Calculated properties

crystal  space group  functional  result
RbCu2VS4  Ama2  DFT (r2SCAN)  c-axis hole effective mass 1.1 m_0; hole effective mass along the a axis 1.9 m_0; hole effective mass along [010] 7.2 m_0
Ag5Sb3  Cmmm  DFT (r2SCAN)  (ρλ)_max (worst transport axis) 19.6 ×10⁻¹⁶ Ω m²
Zr3Ta3N  Fd-3m  DFT (r2SCAN)  formation energy -0.51 eV/atom
Ba2Au6ZnBi  C2/m  DFT (r2SCAN)  color coordinate L* 81; CIELAB a* (+ red, − green) -1; color parameter b* 5; chroma C* 5
NbWMo3  C2/m  DFT (r2SCAN)  reflectivity at 450 nm 60 %; reflectivity at 550 nm 58 %; reflectivity at 633 nm 60 %; reflectivity at 650 nm 61 %
Fr2CoF5  Pmmm  r2SCAN+U shifted to the HSE06 gap  refractive index in the long-wavelength limit 1.53; electronic contribution to the dielectric constant 2.34; refractive index n (λ = 589 nm) 1.55; optical anisotropy Δn in the long-wavelength limit 0.012; 589 nm birefringence 0.014; V-number 41
LiAgIn2Se4  I-4  hybrid DFT (HSE06)  calculated band-gap energy 1.81 eV
RuI2Cl  Amm2  hybrid DFT (HSE06)  calculated band-gap energy 0.83 eV